Computed values

| crystal | case | method | remark | result |
|---|---|---|---|---|
| gaseous Si(OH)2 | name: dihydroxosilicon | G0W0@ωB97X-D3(BJ)//ωB97X-D3(BJ) | not checked against measurements | binding energy of occupied level 8 (counted from the highest, with levels of like energy grouped) 31.7 eV |
| gaseous BMe2F | name: fluorodimethylborane | G0W0@ωB97X-D3(BJ)//ωB97X-D3(BJ) | not checked against measurements | binding energy of occupied level 8 (counted from the highest, with levels of like energy grouped) 22.7 eV; binding energy of occupied level 9 (counted from the highest, with levels of like energy grouped) 23.4 eV; binding energy of occupied level 10 (counted from the highest, with levels of like energy grouped) 37.4 eV |
| gaseous SnCl(OH) | name: chloro(hydroxo)tin | G0W0@ωB97X-D3(BJ)//ωB97X-D3(BJ) | not checked against measurements | binding energy of occupied level 8 (counted from the highest, with levels of like energy grouped) 24.3 eV; binding energy of occupied level 9 (counted from the highest, with levels of like energy grouped) 30.2 eV |
| gaseous Sn(Me-amd)2 | name: bis(N,N'-dimethylacetamidinato)tin | G0W0@ωB97X-D3(BJ)//ωB97X-D3(BJ) | not checked against measurements | binding energy of occupied level 8 (counted from the highest, with levels of like energy grouped) 13.3 eV; binding energy of occupied level 9 (counted from the highest, with levels of like energy grouped) 13.8 eV; binding energy of occupied level 10 (counted from the highest, with levels of like energy grouped) 14.2 eV; binding energy of occupied level 11 (counted from the highest, with levels of like energy grouped) 14.5 eV; binding energy of occupied level 12 (counted from the highest, with levels of like energy grouped) 15.3 eV; binding energy of occupied level 13 (counted from the highest, with levels of like energy grouped) 15.8 eV |